Simulation summary

transition-state theory on rev-vdW-DF2//r²SCAN+rVV10 gives the reaction Y(MeCp)3 → C18H20Y* + H* (by C-H scission; Y(MeCp)3 = tris(methylcyclopentadienyl)yttrium) on clean tungsten (110) surface (1.13 nm² slab cell, gas phase at 10 Pa) (remark: this method missed its lab check on sticking probabilities; crowded by its periodic images; the adsorbed molecule has a nearly broken bond) a log10 of the net rate per site in s⁻¹, ignoring competing reactions (150 °C) of 4.2, a log10 of the net rate per site in s⁻¹, ignoring competing reactions (250 °C) of 4.1, a log10 of the net rate per site in s⁻¹, ignoring competing reactions (350 °C) of 4.1 and a log10 of the net rate per site in s⁻¹, ignoring competing reactions (450 °C) of 4.0.
r²SCAN+rVV10 gives bis(1-dimethylamino-2-propoxo)nickel adsorbed on a full inhibitor layer of (dimethylamino)trimethylsilane (bound by SiMe3(NMe2) + H* → SiC3H9* + C2H7N; 2.8 per nm²), less one molecule per cell, on non-crystalline SiO₂ with 4.1 surface OH groups per square nanometer (1.45 nm² supercell) (remark: not checked against measurements; one patch of a glass that a learned potential made; the slab has a lower form) a molecular adsorption energy (negative if bound) of -0.94 eV.
rev-vdW-DF2//r²SCAN+rVV10 predicts that tetrakis(dimethylamido)hafnium adsorbed on a full inhibitor layer of (dimethylamino)trimethylsilane (bound by SiMe3(NMe2) + H* → SiC3H9* + C2H7N; 3.1 per nm²), less one molecule per cell, on OH-terminated monoclinic HfO₂(1̄11) (2.3 terminal and 2.3 bridging OH nm⁻²) (1.31 nm² supercell) (remark: not checked against measurements; the reference layer relaxed to a lower form) has a molecular adsorption energy (negative if bound) of -0.57 eV.
transition-state theory on optB88-vdW//r²SCAN+rVV10 predicts that the reaction [C7H6O]* + Mo(CO)6 → [C7H6O]Mo(CO)5* + CO at a full inhibitor layer of benzaldehyde (bound by benzaldehyde → benzaldehyde*; 2.2 per nm²), less one molecule per cell, on bare TiN(100) (1.78 nm² cell, gas at 10 Pa) (remark: not checked against measurements; with estimated vibrations) has a log10 of the reaction probability per collision (250 °C) of -0.7.
optB88-vdW//r²SCAN+rVV10 gives the reaction NiCp2 → C10H9Ni* + H* (by C-H scission; NiCp2 = bis(cyclopentadienyl)nickel) at a full inhibitor layer of (dimethylamino)trimethylsilane (bound by SiMe3(NMe2) → SiC5H14N* + ½ H2; 1.9 per nm²), less one molecule per cell, on clean ruthenium (0001) surface (1.57 nm² supercell) (remark: not checked against measurements) a reaction energy (from the separated reactants to the adsorbed products) of -3.56 eV.
transition-state theory on optB88-vdW//r²SCAN+rVV10 gives the reaction [C2H3O2]* + HfCp(OMe)3 → OMe* + [C2H3O2]Hf(C5H5)(OMe)2* (HfCp(OMe)3 = (cyclopentadienyl)trimethoxohafnium) at a full inhibitor layer of acetic acid (bound by AcOH → C2H3O2* + ½ H2; 6.7 per nm²) on clean copper (111) surface (1.48 nm² slab cell, gas phase at 10 Pa) (remark: not checked against measurements; a higher saddle may lie on the way; a surface atom is drawn up, over an unknown barrier; from a constrained structure, not a true saddle; with estimated vibrations) a log10 of the rate constant of the reaction from the adsorbed state in s⁻¹ (250 °C) of -7.5.
transition-state theory on r²SCAN+rVV10 gives the reaction [C6H5N]H* + Ru(EtCp)2 → [C6H5N]Ru(EtCp)* + EtCpH (Ru(EtCp)2 = bis(ethylcyclopentadienyl)ruthenium) at a full inhibitor layer of aniline (bound by aniline → C6H6N* + ½ H2; 3.9 per nm²), less one molecule per cell, on (110) face of molybdenum with a half monolayer of atomic oxygen adsorbed in threefold hollow positions (2×1 periodicity) (1.82 nm² slab cell, gas phase at 10 Pa) (remark: not checked against measurements; from a constrained structure, not a true saddle; the final products' energy is unknown; with estimated vibrations) a log10 of the net rate per site in s⁻¹, ignoring competing reactions (150 °C) of -48.7, a log10 of the net rate per site in s⁻¹, ignoring competing reactions (250 °C) of -39.6 and a log10 of the net rate per site in s⁻¹, ignoring competing reactions (350 °C) of -33.3.
transition-state theory on HSE06-D3(BJ)//r²SCAN+rVV10 gives the reaction MoO2(acac)* + H2 → MoHO(OH)(acac)* on amorphous MoO3 with 4.1 OH per nm² (a model of molybdenum's native oxide), carrying the product of O-H* + MoO2(acac)2 → O-MoO2(acac)* + Hacac (1.46 nm² slab cell, gas phase at 10 Pa) (remark: not checked against measurements; a structure isn't fully relaxed; one patch of a glass that a learned potential made; the precursor's own reaction is doubtful; with estimated vibrations) a log10 of the rate constant of the reaction from the adsorbed state in s⁻¹ (250 °C) of -5.0.
transition-state theory on ωB97M-V//r²SCAN+rVV10 predicts that the reaction N-H* + Ru(tmm)(CO)3 → N-Ru(CO)3(tmm·H)* (Ru(tmm)(CO)3 = tricarbonyl(trimethylenemethane)ruthenium) at a full inhibitor layer of pinacolborane (bound by HBpin + H* → BC6H12O2* + H2; 1.7 per nm²), less one molecule per cell, on amorphous Si₃N₄ with surface densities of 4.3 NH₂ and 4.3 NH per nm² (1.16 nm² slab cell, gas phase at 10 Pa) (remark: not checked against measurements; its edge-sharing tetrahedra may be unusually reactive; one patch of a glass that a learned potential made; the product can fall back, so it assumes a further step that takes 1 s; the slab has a lower form; with estimated vibrations) has a log10 of the net rate per site in s⁻¹, ignoring competing reactions (150 °C) of -10.9, a log10 of the net rate per site in s⁻¹, ignoring competing reactions (250 °C) of -11.4 and a log10 of the net rate per site in s⁻¹, ignoring competing reactions (350 °C) of -11.8.